DFT results

Q: What does ωB97M-V/SMD//B3LYP-D4 with 12 explicit outer waters give for [Cr(C2H4NO2)(OH)(H2O)3]+ in aqueous media (octahedral, quartet, ligand bound by 1 amine N and 1 carboxyl O; ligand, in any protonation state: glycinate)?
A: The total IAO charge on the outer water molecules is 0.33 e.

Q: What does rev-vdW-DF2 give for an ordered monolayer of the amine C12H27N (R-NH2 → RNH2*, R = dodecyl) on bare GeO2(110) in the rutile structure (2.8 × 10¹⁴ molecules/cm², 1 per cell) (remark: this kind of calculation missed its lab check; sensitive to the slab's thickness; such changes were mostly too negative)?
A: The change in work function after coating, taken as the vacuum-level step with band bending neglected is -2.76 eV.

Q: What does r²SCAN give for an In atom (bonded to 5 O; 3.08 Å from the defect) (the lower in coupling of 2 such) at an O vacancy with one H 3.6 Å away (charge -1; as H on metal; the missing O was bonded to 1 In, 2 Ga and 1 Zn; the metals nearest to the vacant site are Ga at 1.3 Å, In at 1.7 Å, Zn at 2.7 Å, Ga at 3.1 Å and Zn at 3.3 Å) in a-InGaZnO (In:Ga:Zn = 2:1:3) (remark: such values missed their lab check, which had only other elements; a learned potential made the glass; metals trap two of the electrons, and in HSE06 such forms are almost never as stable as charge +1)?
A: The ¹¹⁵In C_Q is -261 MHz and the EFG asymmetry parameter η is 0.30.

Task: estimate the r²SCAN ΔSCF on r²SCAN+rVV10 geometries result for a surface In atom (bonded to 3 P, and to N of the adsorbate; 0.3 Å below the adsorbate-free surface's top heavy atom) beside intact adsorbed SiMe2(NMe2)2 on bare InP(110) (coverage 0.68 per nm²) (remark: its lab check passed, but had no case like this).
Answer: binding energy offset of the indium 3d5/2 photoemission peak from the substrate's own peak 0.05 eV, initial-state part of BE(In 3d5/2) − BE(substrate In 3d5/2) -0.15 eV and final-state component of the In 3d5/2 CLS (referenced to the substrate line) 0.20 eV

Task: estimate the r²SCAN result for S_Zn at the Zn core of the 30° Shockley partial dislocation in ZnS (zinc sulfide) [F-43m] (Burgers vector 1/6⟨112⟩, line along ⟨110⟩, glide plane (111), core structure: glide set, unreconstructed, one defect per 15.2 Å of line).
Answer: nearest-neighbor distance of S in bulk, q = 0 2.34 angstrom, Löwdin charge of S in the bulk, charge state 0 0.07 e and ΔV_rel (bulk, q = 0) 9.3 Å^3

Task: estimate the r²SCAN with a full core hole result for an O atom (neighbours Ga at 1.86 Å (which has 4 O), Ga at 1.90 Å (5 O), Ga at 1.90 Å (5 O)) in indium gallium oxide (amorphous, 1 In per 5 Ga) (melt-quench model no. 6, without defects, 1 eV smearing, energy calibration from the experimental ZnO peak position) (remark: such values missed their lab check; a learned potential made the glass).
Answer: O K-edge onset energy (σ = 0.25 Mb) 533.17 eV, centroid energy of the O K-edge absorption spectrum between 528 and 548 eV 538.90 eV, position of the 1st of 2 absorption peaks at the O K edge 534.9 eV and energy position of oxygen K-edge XANES peak 2 of 2 537.0 eV

Q: What does r²SCAN ΔSCF on r²SCAN+rVV10 geometries give for a C atom (in a molecule with no bond to the surface; bonded to 2 O and C) of intact adsorbed acetic acid on OH-terminated α-quartz SiO2(0001) with 9.7 OH nm⁻² as geminal silanols (surface coverage 0.70 nm⁻²) (remark: not checked against measurements)?
A: The initial-state C 1s CLS vs. C with 2 O and one C as nearest neighbors in AcOH vapor is 1.41 eV.

Q: What does harmonic transition-state theory on rev-vdW-DF2 give for the reaction Si3H8* → SiH3SiH2* + SiH3* on Si/Ti-terminated C54-TiSi2(131) (axes a < b < c) (remark: this method missed its lab check on barriers; an adsorbate has partly split; it probably has a faster way to split; only an estimate, as no saddle converged)?
A: The log10 of the reverse reaction rate per site in s⁻¹ at unit coverages and 300 °C is 0.1.

Q: What does r²SCAN on HSE06 geometries give for Be on Ga's site next to Ca on Ga's site in wurtzite GaN [P63mc] (charge -1, spin 1/2, about C1 symmetry, nucleus: Ga with 4 N at 1.94 to 1.96 Å, 4.46 Å from the atom with the most spin)?
A: The net unpaired spin inside the atomic Voronoi polyhedron is 0.012 electrons.

Task: estimate the optB88-vdW//rev-vdW-DF2 result for the reaction 2 NiCp(NO)(g) + 3 Al(CH3)3(g) → Ni2Al3(s) + 2 CpH(g) + HCN(g) + 2 CO(g) + 1/2 N2(g) + 6 CH4(g) (remark: this method missed its lab check, putting depositions too far uphill).
Answer: ΔE_elec of reaction -5.87 eV, ΔG_rxn (200 °C, each gas at 1 bar) -9.35 eV, ΔG_rxn (300 °C, each gas at 1 bar) -10.03 eV and ΔG_rxn (400 °C, each gas at 1 bar) -10.70 eV

Q: What does PBEsol ΔSCF on r²SCAN+rVV10 geometries give for a C atom (in C4H10Al; bonded to 2 H, C and Al, and to Ga of the surface) of reacted AlEt3 (split into C4H10Al (on Ga and O) and C2H5 (on Ga)) on bare β-Ga2O3(010) (coverage 0.73 per nm²) (remark: not checked against measurements; the surface is metastable, as it has a lower form; other products may be lower)?
A: The binding-energy shift ΔEB of the C 1s level relative to C with 2 H, C and Al as neighbors in gaseous Et3Al is 1.19 eV.

Task: estimate the PBEsol ΔSCF on HSE06 geometries result for a Si atom (bonded to 3 O at 1.61 to 1.65 Å and 1 Si at 2.58 Å; 1.4 Å from the defect's centre; 3.4 Å into the amorphous SiO2 from the interface) at an O vacancy (charge 0; 3.1 Å into the amorphous SiO2 from the interface) in a stack of amorphous SiO2 with an amorphous ZrO2 overlayer (remark: atoms' shifts narrowly missed their lab check; one small model of the interface; the frozen core made Si's shifts 12% too large in test molecules).
Answer: Si 2p core-level shift with respect to the mean binding energy in the interior of a-SiO2 without the defect -0.38 eV, initial-state (IS) core-level shift ΔEIS of Si 2p, with the mean binding energy inside the defect-free amorphous SiO2 taken as zero 0.30 eV and final-state contribution to the Si 2p core-level shift relative to the mean line inside defect-free amorphous SiO2 -0.68 eV

Task: estimate the rev-vdW-DF2//r²SCAN+rVV10 result for the etch step *In + *AsH2 + HBr(g) → *In-Br + AsH3(g) (HBr turning AsH2 into AsH3; once the site has reacted with 2 HBr) on clean InAs(110) surface (supercell cross-section 1.57 nm²) (remark: not checked against measurements; a higher saddle may lie on the way; a lower path may exist; the saddle covers only a later part of the step; the saddle covers only part of the step).
Answer: energy barrier for the back reaction from the adsorbed product complex 0.47 eV

Task: estimate the PBEsol ΔSCF on r²SCAN+rVV10 geometries result for a Si atom (in C6H14NSi; bonded to N, and to 3 Pd of the surface) of reacted SiH3(NiPr2) (split into C6H14NSi (on Pd) and 3 × H (on Pd)) on bare Pd(111) (coverage 0.95 per nm²) (remark: not checked against measurements; other products may be lower).
Answer: vacuum-referenced Si 2p3/2 BE shift (adsorbate-free substrate's work function added) from the gas-phase SiH3(NiPr2) value for Si with bonds to 3 H and N -1.20 eV

Q: What does HISS give for a near-interface Ga vacancy, HfO2 on (0001) GaN (GaN side of interface 1, the Ga-face (0001) of GaN facing HfO2, 0.9 Å in, 3 N and 1 O neighbours) (remark: one site in one model; the defect moves or rebonds away from this site; includes a wider rearrangement of the stack; not converged with the cell's size; the same calculation in HSE06 missed its lab check)?
A: The effective correlation energy U_eff at charge state +3 is 1.02 eV, the effective correlation energy U_eff at charge state +2 is -0.56 eV, the effective correlation energy U_eff at charge state +1 is 1.38 eV and the effective correlation energy U_eff at charge state 0 is -1.45 eV.

Task: estimate the r²SCAN result for a Ga atom (bonded to 4 O; 3.17 Å from the defect) at interstitial H (charge +1; as a hydroxyl; nearest metals Ga at 2.4 Å, Zn at 2.6 Å, Zn at 2.9 Å, Ga at 3.2 Å and Zn at 3.2 Å) in amorphous Ga-Zn oxide (Ga:Zn = 1:1) (remark: not checked against measurements; a learned potential made the glass; includes a lasting rearrangement of the glass; without the cell's charged background, about 0.2 eV higher per unit of positive charge; with the core hole its sign may differ).
Answer: Ga 1s binding energy shift in the initial-state approximation, relative to the Ga mean in the pristine film 0.18 eV and Ga 1s BE shift (initial state only, same atom, defective minus pristine) -0.27 eV

Task: estimate the rev-vdW-DF2 result for N2H4* → 2 NH2* on acac-precovered Ru(10-15) (1.8 acac/nm²) (1.69 nm² cell, acac: acetylacetonate) (remark: not checked against measurements).
Answer: ΔrE for separately adsorbed species -2.11 eV

Q: What does PBEsol on r²SCAN geometries give for Ir migration by the vacancy mechanism in Ta [Im-3m] (on Ta's site, paired with a vacancy of Ta) (remark: the same calculation in r2SCAN missed its lab check on differences between solutes)?
A: The diffusion activation energy at the equilibrium vacancy concentration is 5.02 eV and the Ea for diffusion at constant cv is 1.75 eV.

Task: estimate the PBEsol ΔSCF on r²SCAN+rVV10 geometries result for a C atom (in C2H6Al; bonded to 3 H and Al, and to Cu of the surface) of the adsorbed product of the step AlMe3 → AlMe2* + Me* on bare Cu(100) (coverage 0.99 per nm²) (remark: not checked against measurements; the product may have lower forms).
Answer: ΔBE(C 1s) vs. C bonded to 3 H and Al in AlMe3(g) (adsorbate-free surface work function added) -1.43 eV

Task: estimate the r²SCAN result for the 12 O atoms (those within 4 Å of the defect) at an O vacancy holding one H (charge -1; as H on metal; the missing O was bonded to 1 In, 1 Ga and 1 Zn; nearest metals Ga at 1.7 Å, In at 2.0 Å, Zn at 2.2 Å, Ga at 3.2 Å and Ga at 3.7 Å) in a-InGaZnO (In:Ga:Zn = 1:4:1) (remark: not checked against measurements; a learned potential made the glass; metals trap two of the electrons, and in HSE06 such forms are almost never as stable as charge +1; without the cell's charged background, about 0.2 eV higher per unit of positive charge).
Answer: mean O 1s binding energy shift in the initial-state approximation, relative to the same atoms without the defect 0.06 eV

Task: estimate the ωB97M-V/SMD//B3LYP-D4 result for the first transition state in the aqueous cleavage of the Hf-O bond of Hf(OH)F2-OHf(OH)3 (a cluster model of HfO2) by HF2⁻ (3 further explicit waters, etchant at 1 mol/L, a path on which the metal first binds the new group; at this point: Hf-F forms and H transfer).
Answer: Wiberg bond index of the Hf–O bond to the leaving group 0.47, IAO charge on the central Hf atom 1.86 e, charge of the departing O atom in the intrinsic atomic orbital basis -0.82 e and Wiberg bond index of the forming Hf–F bond 0.06

Q: What does LAK on r²SCAN geometries give for an O atom (bonded to 2 In and 2 Zn; to 2 In and 1 Zn without the defect; 3.15 Å from the defect) at an O vacancy with one H 4.3 Å away (charge -1; as H on metal; the missing O was bonded to 2 In and 2 Zn; the metals nearest to the vacant site are In at 1.7 Å, Zn at 1.9 Å, Zn at 2.0 Å, Zn at 2.6 Å and Zn at 3.3 Å) in a-InGaZnO (In:Ga:Zn = 1:1:2) (remark: such values missed their lab check; a learned potential made the glass; it may ionize in a larger cell; metals trap two of the electrons, and in HSE06 such forms are almost never as stable as charge +1; includes a lasting rearrangement of the glass)?
A: The ¹⁷O quadrupolar coupling constant C_Q is -3.06 MHz.

Task: estimate the DD-r²SCAN result for tantalum at an interstitial site in β-silicon nitride (total spin moment of 1 μB in the 0 charge state and 0 μB in the -1 charge state, with a metastable structure in the -1 charge state) (remark: one charge is never the lowest (negative U); such values missed their lab check).
Answer: vertical emission energy for radiative electron capture at charge state 0 0.52 eV, vertical electron photoionization energy of the defect in charge state -1 1.49 eV, Eem for hole capture at q = -1 (vertical, if radiative) 5.47 eV and vertical photoionization energy for hole emission from charge state 0 6.44 eV

Task: estimate the rev-vdW-DF2//r²SCAN+rVV10 result for the reaction H2S(g) → S(surface) + H2(g) on initially bare Ag(111), after adsorbing 13.9 S per nm² (0.86 nm² cell) (remark: r2SCAN+rVV10 missed its lab check; a rebuilt layer, which a real surface needn't reach).
Answer: coverage-averaged reaction energy, 0 → this coverage -0.19 eV

Q: What does ωB97X-D3(BJ) give for gaseous W(CO)4(NMe3) (name: tetracarbonyl(trimethylamine)tungsten)?
A: The minimum center–ligand bond length r(W–C) is 1.933 angstrom, the longest W(center)–C(ligand) distance is 2.040 angstrom, the W-N internuclear distance is 2.301 angstrom, the smallest C–W–C bond angle is 86 °, the maximum C-W-C angle is 170 ° and the narrowest C–W–N angle is 95 °.

Q: What does r²SCAN+rVV10//rev-vdW-DF2 give for the reaction Mo(C6H6)2* → Mo(cyclo[CCHCHCHCHCH])(C6H6)* + H* on Si-terminated tetragonal MoSi2(112) precovered with 4.8 H per nm² (1.65 nm² cell) (remark: the same calculation in rev-vdW-DF2 missed its lab check on clean surfaces' barriers; the surface itself rearranges)?
A: The transition-state energy relative to the adsorbed reactant is 1.33 eV.

Task: estimate the HSE06 result for the complex formed by a fluorine substitutional on carbon and an arsenic substitutional on silicon in 4H-silicon carbide (4H polytype, charge +1, spin 1/2, on the hexagonal site of Si and the quasi-cubic site of C, about C1 symmetry, nucleus: Si with 4 C at 1.88 to 1.89 Å, 2.94 Å from the atom with the most spin) (remark: the isotropic part lacks core polarization).
Answer: eigenvalue of A(²⁹Si) closest to zero -36.2 MHz, ²⁹Si hyperfine parameter A2 (principal values ordered by magnitude) -37.4 MHz and ²⁹Si A-tensor eigenvalue of greatest magnitude -43.2 MHz

Q: What does rev-vdW-DF2 give for the reaction Ni(acac)2* → Ni(acac)* + acac* on Ni/Si-terminated NiSi(111) precovered with 3.9 CH3 per nm² (1.54 nm² cell, acac: acetylacetonate) (remark: this method missed its lab check on clean surfaces' barriers; the path may rise further; a lower path may have been missed; only an estimate, as no saddle converged; DFT didn't follow the whole path)?
A: The transition-state energy relative to the adsorbed reactant is 0.37 eV.

Q: What does r²SCAN ΔSCF give for B on Mg's site next to B on Mg's site in MgO [Fm-3m] (charge +2, atom: O with 1 B at 1.38 Å and 3 Mg at 2.07 to 2.15 Å, 1.4 Å from the defect) (remark: such values missed their lab check)?
A: The change in oxygen 1s binding energy from its perfect-crystal value is 2.23 eV, the O 1s BE shift due to initial-state effects, relative to the perfect lattice is 1.95 eV and the screening contribution to the O 1s binding-energy shift with respect to the pristine crystal is 0.28 eV.

Q: What does r²SCAN molecular dynamics give for the recoil ejection of AlF from the surface of α-Al2O3(0001) originally bare, then O → 2 F substitution at 5.1 per nm² (simulated at 0 K in a 1.37 nm² cell, one trajectory: AlF (2 Al-O and 2 Al-F bonds to the surface, Al 1.15 Å below the highest atom) kicked as a whole along the outward normal with 7.644 eV, the departing fragment being the kicked atoms plus any ligands held on them, less any that have broken away) (remark: may be off, as the trajectory didn't conserve energy well)?
A: The drag-back force on the escaping fragment at 231.74 fs is -0.93 eV/Å.

Task: estimate the DD-r²SCAN result for the complex formed by hydrogen at an interstitial site and a tantalum substitutional on hafnium in ordered Hf0.5Zr0.5O2 [Pc] (total spin moment of 1 μB in the +1 charge state and 0 μB in the 0 charge state, with a metastable structure in the +1 charge state) (remark: one charge is never the lowest (negative U); a lower electronic state was found; such values missed their lab check).
Answer: vertical electron photoionization energy of the defect in charge state 0 5.40 eV

Q: What does rev-vdW-DF2 give for an ordered monolayer of the phosphonic acid C12H11O3P (R-PO(OH)2 → RPO3H* + ½ H2, R = biphenyl-4-yl) on pristine Pt(111) (4.28 × 10¹⁴ molecules/cm², 2 per cell) (remark: this kind of calculation missed its lab check; such changes were mostly too negative)?
A: The work function difference (coated minus uncoated) is -2.11 eV.